Formula & Space group & Case & Theory & Result & observed \\
\hline
HfNb4N5 (hafnium niobium nitride) & I4/mmm, #139 & - & MACE-MPA-0 (machine-learned potential) & lowest Γ-point phonon frequency excluding acoustic modes (imaginary reported as negative) 63.10 1/cm & - \\
CsKNiF6 (cesium potassium nickel fluoride) & F-43m, #216 & - & PET-OMAD-S+D3(BJ) (machine-learned potential) & lowest Γ-point phonon frequency excluding acoustic modes (imaginary reported as negative) 73.41 1/cm & - \\
GaBP2 & R3m & +0.8% biaxial strain in the (0001) plane & PET-OMat-S (machine-learned potential) & lowest Γ-point phonon frequency excluding acoustic modes (imaginary reported as negative) 128.1 1/cm & - \\
NaLi5P2 (sodium lithium phosphide) & P3m1, #156 & - & LDA & lowest Γ-point phonon frequency excluding acoustic modes (imaginary reported as negative) 118.3 1/cm & - \\
TiSi2O6 & C2, #5 & constrained to the Si2GeO6 lattice & PBEsol & lowest Γ-point phonon frequency excluding acoustic modes (imaginary reported as negative) 120.7 1/cm; mean clamped-ion dielectric constant 3.072; isotropically averaged refractive index n(λ → ∞) 1.753 & - \\
SiGe & R-3m, #166 & +1% (10-10) biaxial strain & Tersoff (force field) & lowest Γ-point phonon frequency excluding acoustic modes (imaginary reported as negative) 142.9 1/cm & - \\
coesite (SiO2) & - & -4.5% (001) biaxial strain & non-SCC DFTB (tight binding) & lowest Γ-point phonon frequency excluding acoustic modes (imaginary reported as negative) 93.27 1/cm & - \\
TiGe (titanium germanide) & P63/mmc, #194 & - & PET-MAD-S 1.6 (machine-learned potential) & lowest Γ-point phonon frequency excluding acoustic modes (imaginary reported as negative) 94.70 1/cm & - \\
CuPt-ordered Ga2PAs & R3m, #160 & +3% strain applied along the [0001] axis & GFN1-xTB (tight binding) & lowest Γ-point phonon frequency excluding acoustic modes (imaginary reported as negative) 62.09 1/cm & - \\
MgSiAs2 & R-3m, #166 & +3% (0001) biaxial strain & PBEsol & lowest Γ-point phonon frequency excluding acoustic modes (imaginary reported as negative) 113.3 1/cm & - \\
TaAl & P4/mmm & - & PBEsol & lowest Γ-point phonon frequency excluding acoustic modes (imaginary reported as negative) 218.5 1/cm & - \\
ScInN2 (scandium indium nitride) & C2/m, #12 & -2.25% (001) biaxial strain & PBEsol & lowest Γ-point phonon frequency excluding acoustic modes (imaginary reported as negative) 136.0 1/cm & - \\
SnSi2Ge3 & P3m1, #156 & - & revPBE & lowest Γ-point phonon frequency excluding acoustic modes (imaginary reported as negative) 56.32 1/cm & - \\
K3TaO8 (potassium tantalum oxide) & I-42m, #121 & +0.75% (001) biaxial strain & r2SCAN & lowest Γ-point phonon frequency excluding acoustic modes (imaginary reported as negative) 42.91 1/cm; mean clamped-ion dielectric constant 2.592; isotropically averaged refractive index n(λ → ∞) 1.610; birefringence (ne − no) 0.019 & - \\
antifluorite K2PtCl6 & Fm-3m, #225 & - & PBE & lowest Γ-point phonon frequency excluding acoustic modes (imaginary reported as negative) -26.86 1/cm; mean clamped-ion dielectric constant 3.152 & - \\
LiNbO3 (lithium niobium oxide) & P4mm, #99 & - & PET-MAD-S 1.6 (machine-learned potential) & lowest Γ-point phonon frequency excluding acoustic modes (imaginary reported as negative) 202.6 1/cm & - \\
GaAlAsSb & R3m, #160 & +2% (10-10) biaxial strain, out-of-plane dimension fixed & PBEsol & lowest Γ-point phonon frequency excluding acoustic modes (imaginary reported as negative) 56.41 1/cm & - \\
Si2GeSn & P-4m2, #115 & ε = -3% along [001], all other strain components zero & GFN1-xTB (tight binding) & lowest Γ-point phonon frequency excluding acoustic modes (imaginary reported as negative) 11.01 1/cm & - \\
NiPdSi & F-43m & on the lattice of PtPdSi & PBEsol & lowest Γ-point phonon frequency excluding acoustic modes (imaginary reported as negative) 161.7 1/cm & - \\
NaCl-type BaSe & - & +0.75% (001) biaxial strain & PBEsol & lowest Γ-point phonon frequency excluding acoustic modes (imaginary reported as negative) 101.3 1/cm; mean clamped-ion dielectric constant 5.534 & unstrained BaSe (rock-salt, Fm-3m): electronic permittivity = 4.9 \\
Ba3Hf2SnO9 (barium hafnium tin oxide) & P4/mmm, #123 & - & MACE-MPA-0+D3(BJ) (machine-learned potential) & lowest Γ-point phonon frequency excluding acoustic modes (imaginary reported as negative) 68.72 1/cm & - \\
InAlPAs & Pmm2 & - & PBEsol & lowest Γ-point phonon frequency excluding acoustic modes (imaginary reported as negative) 76.85 1/cm & - \\
Sn2GeSiO8 & Cmm2, #35 & - & PBEsol & lowest Γ-point phonon frequency excluding acoustic modes (imaginary reported as negative) 131.6 1/cm & - \\
Li2ZrF6 & P-31m & +1% biaxial strain in the (0001) plane, other dimensions held & PBEsol & lowest Γ-point phonon frequency excluding acoustic modes (imaginary reported as negative) 160.8 1/cm; mean clamped-ion dielectric constant 2.347; isotropically averaged refractive index n(λ → ∞) 1.532; birefringence (ne − no) 0.010 & - \\